Compound  Space group  Case  Functional  Remark  Substitution energy [eV]
Hg1 Rb1 Sb1 Se3  P2$_1$/c, #14  Al-for-Hg substitution, substitution level 1/4  HSE06  doubtful: the k-mesh, or the interpolation on it, may be too coarse  -0.93
As1 Bi3 Sc8 Te4  R$\bar{3}$m, #166  Cl-for-Te substitution (site 1 of 2), substitution level 1/8  vdW-DF  doubtful: it includes the strain energy of another functional's geometry  -0.68
Al3 Ga1 In3 N7  R3m, #160  S-for-N substitution (site 3 of 7), substitution level 1/21  r2SCAN  -  0.88
La2AgZn4Ge3  C222  Sn substituting for Ge (4-fold site), 1 in 9  HSE06  doubtful: it includes the strain energy of another functional's geometry  -0.12